Simulation summary

At the GGA-PBEsol level, TaSi2 (space group I4/mmm) shows an energy of formation of -0.5 eV per atom. In the lab, TaSi2 (P6222) shows a formation enthalpy of -27.9 kcal/mol (298 K).

According to r²SCAN, fluorite-type Al₂Cu has an energy of formation of -0.2 eV per atom. When Al2Cu (I4/mcm) is measured, the formation enthalpy is -9.75 kcal/mol, or -0.141 eV/atom (298 K).

At the MACE-MPA-0 (machine-learned potential) level, titanium tin selenide (TiSnSe₄) (space group P2/m) (remark: doubtful: it includes the strain energy of another functional's geometry) shows an energy of formation of -0.7 eV per atom.

At the AM05 level, magnesium zinc selenide (MgZnSe₂) (space group P3m1) shows an energy of formation of -0.9 eV per atom.

At the LDA level, ScInAlGaN₄ (space group P2/m) (remark: doubtful: it includes the strain energy of another functional's geometry) shows an energy of formation of -1.0 eV per atom.

At the GGA-PBE level, InGa₂Al₂SbAs₄ (space group Cm) shows an energy of formation of -0.3 eV per atom.

At the RPBE level, CsScMoWO₈ (space group P3m1) shows an energy of formation of -2.5 eV per atom.

According to WC, PbTa₂SiC₂Ge₂ (space group P2) (remark: doubtful: it includes the strain energy of another functional's geometry) has an energy of formation of 0.5 eV per atom.

At the GGA-PBE level, silver copper oxide (AgCu₃O₂) (space group R3̄m) shows an energy of formation of -0.3 eV per atom.

According to GGA-PBEsol, yttrium hafnium oxide (Y₂Hf₂O₇) (space group C2/m) has an energy of formation of -3.5 eV per atom.

At the rev-vdW-DF2 level, a sheet of BaPbSn2F8 (space group C2/m) (1 layer) shows an energy of formation of -2.7 eV per atom.

At the GGA-PBE level, MnP-type NiSi (space group Pnma) shows an energy of formation of -0.5 eV per atom. In experiments on it, the formation enthalpy is -20.5 kcal/mol (298 K).

At the LDA level, Sb₂Se₂S (space group Pnma) (remark: doubtful: it includes the strain energy of another functional's geometry) shows an energy of formation of -0.2 eV per atom.

At the GGA-PBE level, Hf₂SnSiO₈ (space group Pmm2) shows an energy of formation of -2.6 eV per atom.

According to r²SCAN, magnesium beryllium oxide (MgBeO₂) (space group Cm) (remark: doubtful: it includes the strain energy of another functional's geometry) has an energy of formation of -2.8 eV per atom.

At the GGA-PBEsol level, intermetallic AuCo₂NiSn₄ (space group P2/m) shows an energy of formation of -0.2 eV per atom.

According to GGA-PBE, hexagonal CsMgCl3 (space group P63/mmc) has an energy of formation of -2.0 eV per atom.

At the PET-OMat-S (machine-learned potential) level, a freestanding sheet of tungsten vanadium sulfide (WVS₄) shows an energy of formation of -0.9 eV per atom.

At the PET-OMat-S (machine-learned potential) level, Fe₆Sn₃Si₂Ge (space group P6̄m2) shows an energy of formation of -0.1 eV per atom.

According to GGA-PBEsol, SnSi₄C₃Ge₂ (space group P3m1) has an energy of formation of 0.4 eV per atom.

According to GGA-PBE, gallium aluminum oxide (GaAlO₃) (space group R32) (remark: doubtful: it includes the strain energy of another functional's geometry) has an energy of formation of -2.4 eV per atom.

According to SevenNet-l3i5 (machine-learned potential), hafnium nitride (HfN) (space group P6₃/mmc) has an energy of formation of -1.8 eV per atom. As measured, HfN (B1, Fm-3m) has a formation enthalpy of -88.2 kcal/mol (298 K).

At the GGA-PBE level, tantalum vanadium oxide (Ta₃VO₁₀) (space group Pm) shows an energy of formation of -2.7 eV per atom.

At the r2SCAN+rVV10 level, GaAl₃PSbAs₂ (space group Pm) (remark: doubtful: it includes the strain energy of another functional's geometry) shows an energy of formation of -0.4 eV per atom.

According to PET-OMAD-S (machine-learned potential), Ta3Ga2 (space group P4/mbm) has an energy of formation of -0.3 eV per atom.

According to PET-OMat-S (machine-learned potential), intermetallic CoNi₄ (space group C2/m) has an energy of formation of 0.0 eV per atom.

According to GGA-PBEsol, NaTl-type LiCd has an energy of formation of -0.3 eV per atom.

At the PET-MAD-S 1.6 (machine-learned potential) level, AlBSb₂ (space group R3m) shows an energy of formation of 0.2 eV per atom.

At the GGA-PBEsol level, K₂Na₂H₄SeS₃ (space group Cm) (remark: doubtful: it includes the strain energy of another functional's geometry) shows an energy of formation of -0.7 eV per atom.

According to MACE-MPA-0 (machine-learned potential), Ta₃Nb₃CN₅ (space group Pm) has an energy of formation of -0.9 eV per atom.

At the PET-OMat-S (machine-learned potential) level, a freestanding sheet of 2H-TaS₂ (space group P6₃/mmc) (1 monolayer) (remark: doubtful: it includes the strain energy of another functional's geometry) shows an energy of formation of -1.1 eV per atom.

At the MACE-MPA-0+D3(BJ) (machine-learned potential) level, Al3PAsSb (space group Cm) shows an energy of formation of -0.3 eV per atom.